First-principles data

According to DFT (r2SCAN), ScAgHfS$_4$ (space group Imma) (-1% uniaxial strain along [010]) has an E$_{strained}$ − E$_{unstrained}$ of 0.471 meV atom⁻¹ and an axial stress under uniaxial loading (tensile positive) of -0.654 GPa.
At the r2SCAN+D3(BJ) level, C40 TiSi2 (space group P6222) (-2% biaxial strain in the (10-10) plane) shows a N(E) within ~0.2 eV of E$_F$ of 0.357 states/eV per atom, an E$_{strained}$ − E$_{unstrained}$ of 15.47 meV atom⁻¹ and a mean in-plane normal stress in the tension-positive convention of -9.416 GPa.
At the PBEsol+SOC level, CsDyO$_2$ (space group R$\bar{3}$m) shows a magnetic moment of 1.23 Bohr magnetons per atom.
According to hybrid DFT (HSE06), Pb2Sn2S3Se (space group R-3m) (remark: doubtful: it includes the strain energy of another functional's geometry) has a formation energy of -0.45 eV/atom.
At the BEEF-vdW level, Mg2Sc6O (space group Fm-3m) (-3.6% biaxial strain in the (001) plane) shows a volume per atom of 20.1 A^3/atom.
According to evGW0@PBEsol, Na$_2$SnBrI$_3$ (space group I4mm) has a calculated minimum direct energy gap of 1.816 eV.
At the DFT (PBEsol) level, TaW$_7$ (space group Immm) shows a volume per atom of 15.9 A^3/atom.
According to SevenNet-l3i5 (machine-learned potential), ScNi$_4$Cu (space group F$\bar{4}$3m) (remark: without LO-TO splitting) has a highest phonon wavenumber at q = 0 (without LO–TO splitting) of 389 cm-1.
According to DFT (PBEsol), Ce3Ni2B2N3 (space group I4/mmm) (-1% biaxial strain in the (001) plane) has a N(E) within ~0.2 eV of E$_F$ of 1.001 states/eV per atom, an E$_{strained}$ − E$_{unstrained}$ of 2.712 meV atom⁻¹ and a mean in-plane normal stress in the tension-positive convention of -3.883 GPa.
At the DFT (r2SCAN) level, Ca$_3$MgC$_4$N$_8$ (space group R$\bar{3}$m) shows a formation energy of -0.96 eV/atom.
According to B3LYP, Cd$_3$SbBr$_3$ (space group Pm) has a calculated bandgap of 1.82 eV.
At the rev-vdW-DF2 level, MnN$_2$Se$_2$ (space group P$\bar{3}$m1) shows a volume per atom of 20.6 A^3/atom.
At the DFT (r2SCAN) level, NbMoW5 (space group Cm) (+1.5% biaxial strain in the (001) plane) shows a volume per atom of 16.4 A^3/atom.
At the SevenNet-l3i5 (machine-learned potential) level, LiAu$_4$ (space group Immm) shows a G$_{VRH}$ of 22.18 GPa, a Young's modulus (Voigt–Reuss–Hill average) of 61.98 GPa, a Hill-averaged Poisson ratio of 0.398, a polycrystalline P-wave velocity of 2.915 km/s, a transverse acoustic velocity v$_T$ in polycrystalline form of 1.203 km/s and a Debye temperature Θ$_D$ from the average sound velocity of 156.9 K.
According to hybrid DFT (HSE06), alpha-niobium dioxide (space group I4$_1$/a) (+0.5% biaxial strain in the (001) plane) has a strain perpendicular to the (001) plane of -0.384 %.
At the OFR2 level, VPt$_4$S$_6$Se$_4$ (space group P3m1) (remark: doubtful: it includes the strain energy of another functional's geometry) shows a formation energy of -0.52 eV/atom.
According to DFT (PBEsol), Hf2PbC (space group P63/mmc) has a volume per atom of 17.6 A^3/atom.
According to DFT (PBEsol), a sheet of C3NH5Cl has a lowest optical-branch frequency at the BZ center (negative for an imaginary mode) of 17.87 cm-1.
At the HSE06+D3(BJ) level, W$_2$MoS$_4$Te$_2$ (space group Cm) (-1% uniaxial strain along [010]) shows a calculated minimum direct energy gap of 1.866 eV.
According to SevenNet-0 (machine-learned potential), ScCoZn (space group Imma) (-1% biaxial strain in the (100) plane) has an E$_{strained}$ − E$_{unstrained}$ of 1.317 meV atom⁻¹ and a mean in-plane normal stress in the tension-positive convention of -1.428 GPa.
At the DFT (PBEsol) level, HfFe$_2$ (space group Fd$\bar{3}$m) (spins parallel) shows a calculated bandgap of 0.00 eV.
According to HISS, Ti$_2$NbMoSe$_8$ (space group Cm) (+1.5% biaxial strain in the (100) plane) has a magnetic moment of 0.08 Bohr magnetons per atom.
According to DFT (LDA), Ta$_2$Cu$_2$C (space group R$\bar{3}$m) has a N(E) within ~0.2 eV of E$_F$ of 0.354 states/eV per atom.
According to TASK, CuGaSi2O6 (space group R3) (+2% biaxial strain in the (0001) plane, other dimensions held) has a CBM effective mass of 0.40 mₑ.